## BN (F-43m, No. 216), point defect Ca(B)
DD-RSH-CAM results
remark: this charge state isn't settled
distance from the Ca atom to its nearest neighbour, N (charge +2): 1.95 Å
displacement of the Ca atom from the lattice site (charge +2): 0.22 Å
distance from the Ca atom to its nearest neighbour, N (charge +1): 1.93 Å
displacement of the Ca atom from the lattice site (charge +1): 0.27 Å
distance from the Ca atom to its nearest neighbour, N (charge 0): 1.91 Å
displacement of the Ca atom from the lattice site (charge 0): 0.21 Å